Calculated properties

Ru(0001) (clean surface), Ru atom (bonded to H and 6 C, and to 3 Ru of the surface) of intact adsorbed RuCp2, adsorbed at an areal density of 0.99/nm² | r2SCAN+rVV10 (remark: partly dissociated, with a bond stretched by over 18%) | internuclear distance of the ruthenium-hydrogen bond 1.90 Å | minimum bond distance r_min(Ru–C) 2.22 Å | length of the longest ruthenium–carbon bond 2.40 Å | shortest bond length Ru-Ru (to the surface) 2.61 Å | longest bond length Ru-Ru (to the surface) 2.62 Å | vertical offset Δz from the highest non-H atom of the pre-adsorption surface 2.1 Å